First-principles data

Formula; Space group; System; Theory; Remark; Result
Cl_O in amorphous In-Ga oxide (In:Ga = 1:5); -; charge +1, as a chloride ion, with Cl bonded to Ga at 2.24 Å, Ga at 2.39 Å; r²SCAN; a learned potential made the glass; "harmonic wavenumber of the highest localised defect vibration (host immobilised) 283 cm^-1; QTAIM charge of that Cl atom -0.57 e"
nitrided SiO2/4H-SiC (polar faces); -; "Si atom (bonded to 3 O at 1.59 to 1.65 Å and 1 N at 1.72 Å; 3.5 Å from the defect's centre; 1.7 Å into the amorphous SiO2 from the interface at the Si face (0001) of 4H-SiC) at interstitial H (charge +1; 1.4 Å into the amorphous SiO2 from the interface at the Si face (0001) of 4H-SiC) in a stack"; PBEsol ΔSCF on HSE06 geometries; "atoms' shifts narrowly missed their lab check; one small model of the interface; the frozen core made Si's shifts 12% too large in test molecules; includes this model's interface dipole"; "Si 2p core-level shift relative to the mean binding energy inside defect-free 4H-SiC 2.22 eV; silicon 2p chemical shift excluding final-state screening, referred to the average photoemission line inside the defect-free SiC (4H polytype) 1.19 eV; final-state shift ΔE_final(Si 2p) vs. the mean line inside defect-free 4H-SiC 1.03 eV"
m-hafnium oxide; -; oxygen-site phosphorus, O site with CN = 3, charge q = +1, P off-site after optimization, akin to a close interstitial–vacancy pair; r²SCAN; -; "shortest P–O distance among the neighbors of P and of its initial site 1.77 Å; stretching constant k(P–O) for the nearest O among atoms neighboring P or its starting site 10.7 eV/Å²; P–Hf distance for the 2 nearest Hf atoms among the neighbors of P and of its initial site 2.47 Å; P–Hf stretching force constant for the 2 nearest Hf atoms among the neighbors of P and of its initial site 10.0 eV/Å²; d(P–Hf) for the 3rd closest Hf neighboring P or its starting site 2.55 Å; P–Hf bond-stretching force constant (3rd closest Hf atom among the neighbours of P and of its original site) 6.6 eV/Å²"
ZnSe (zinc selenide); -; zinc-site strontium; r²SCAN; -; Q_Bader(Sr), q = 0 1.47 e
α-alumina; No. 167; aluminum-site rhodium, charge -3, spin 1/2, about C1 symmetry, nucleus: Al with 6 O at 1.77 to 2.04 Å, 3.02 Å from the atom with the most spin; PBEsol on HSE06 geometries; this charge is never the stable one; "aluminum-27 nuclear quadrupole coupling eQV_zz/h -6.82 MHz; site spin magnetisation (Voronoi-cell integration) 0.001 electrons"
Hf0.5Zr0.5O2:(Al,F) in the polar Pca2₁ phase, 6.25% cation-site Al and 3.12% anion-site F; -; zero stress, single Hf15Zr15Al2O62F2 SQS, single domain, axis 1 ∥ long axis, axis 3 ∥ P (fluorite reference); GGA-PBEsol; not checked against measurements; "C44 80 GPa; C55 75 GPa; C66 110 GPa"
Ir(MeCp)(cod) adsorbed on Ir(100); -; cod: 1,5-cyclooctadiene; optB88-vdW//rev-vdW-DF2; the same calculation in rev-vdW-DF2 missed its lab check on binding energies; "ΔG of adsorption at 200 °C and a pressure of 10 Pa, harmonic adsorbate model -0.34 eV; ΔG of adsorption at 300 °C and a pressure of 10 Pa, harmonic adsorbate model -0.06 eV; ΔG of adsorption at 400 °C and a pressure of 10 Pa, harmonic adsorbate model 0.23 eV"
elementary step *N2H4 → 2 *NH2 on Rh(111) in the presence of 3.0 preadsorbed PF3 species per nm²; -; lateral cell area: 1.01 nm²; r²SCAN+rVV10//rev-vdW-DF2; "the same calculation in rev-vdW-DF2 missed its lab check on clean surfaces' barriers; the slab's lower magnetic state isn't used"; "E_a from the adsorbed reactant 0.61 eV; reverse reaction barrier with respect to separately adsorbed products 1.91 eV; change in apparent activation energy relative to the clean surface, both measured from the gas phase -0.12 eV"